With DFT-r2SCAN, we obtain for Zr3MoN5 in C2/m a ρ$_{calc}$ of 6.96 g/cc, an E$_{hull}$ (compound itself excluded from the hull) of 30 meV per atom, a cohesive energy of the solid of 6.69 eV/atom and a N(E$_{F}$) of 0.16 per eV per atom.

With DFT-r2SCAN, we obtain for ZnMnN$_{2}$ in #1 a ρ$_{calc}$ of 5.51 g/cc, an E$_{hull}$ (compound itself excluded from the hull) of 83 meV per atom, a cohesive energy of the solid of 3.79 eV/atom and a N(E$_{F}$) of 0.14 per eV per atom.

Calculations on RhNbO$_{4}$ in #18 with DFT-r2SCAN yield a ρ$_{calc}$ of 6.54 g/cc, an E$_{hull}$ (compound itself excluded from the hull) of 42 meV per atom and a cohesive energy of the solid of 5.89 eV/atom.

Calculations on Cu$_{5}$Sc$_{6}$VO$_{13}$ in #25 with r2SCAN+U yield a ρ$_{calc}$ of 4.49 g/cc, an E$_{hull}$ (compound itself excluded from the hull) of 47 meV per atom and a N(E$_{F}$) of 0.02 per eV per atom.

Calculations on Cr4Si3 in I222 with DFT-r2SCAN yield a ρ$_{calc}$ of 5.36 g/cc, an E$_{hull}$ (compound itself excluded from the hull) of 105 meV per atom, a cohesive energy of the solid of 4.11 eV/atom and a N(E$_{F}$) of 0.56 per eV per atom.

Calculations on Au$_{2}$InSn$_{2}$Si$_{3}$ in #164 with DFT-r2SCAN yield a ρ$_{calc}$ of 7.50 g/cc, an E$_{hull}$ (compound itself excluded from the hull) of 72 meV per atom, a cohesive energy of the solid of 3.76 eV/atom and a N(E$_{F}$) of 0.21 per eV per atom.

With r2SCAN+rVV10, we obtain for Bi$_{2}$MnSnS$_{6}$ in #2 a ρ$_{calc}$ of 5.82 g/cc, an E$_{hull}$ (compound itself excluded from the hull) of 36 meV per atom and a cohesive energy of the solid of 3.62 eV/atom.

Calculations on CoBTe$_{3}$ in #4 with r2SCAN+rVV10 yield a ρ$_{calc}$ of 6.99 g/cc, an E$_{hull}$ (compound itself excluded from the hull) of 76 meV per atom, a cohesive energy of the solid of 3.81 eV/atom and a N(E$_{F}$) of 0.35 per eV per atom.

With DFT-r2SCAN, we obtain for UNb$_{3}$ in #166 a ρ$_{calc}$ of 11.51 g/cc, an E$_{hull}$ (compound itself excluded from the hull) of 6 meV per atom, a cohesive energy of the solid of 6.19 eV/atom and a N(E$_{F}$) of 1.38 per eV per atom.

Calculations on AgAuCF6 in P-1 with r2SCAN+rVV10 yield a ρ$_{calc}$ of 5.87 g/cc, an E$_{hull}$ (compound itself excluded from the hull) of 42 meV per atom, a cohesive energy of the solid of 3.77 eV/atom and a N(E$_{F}$) of 0.10 per eV per atom.

With DFT-r2SCAN, we obtain for KBaFe$_{3}$CoAs$_{4}$ in #37 a ρ$_{calc}$ of 5.53 g/cc, an E$_{hull}$ (compound itself excluded from the hull) of 13 meV per atom, a cohesive energy of the solid of 3.84 eV/atom and a N(E$_{F}$) of 0.14 per eV per atom.

With r2SCAN+rVV10, we obtain for ScSb$_{3}$S$_{6}$ in #11 a ρ$_{calc}$ of 4.10 g/cc, an E$_{hull}$ (compound itself excluded from the hull) of 33 meV per atom and a cohesive energy of the solid of 3.87 eV/atom.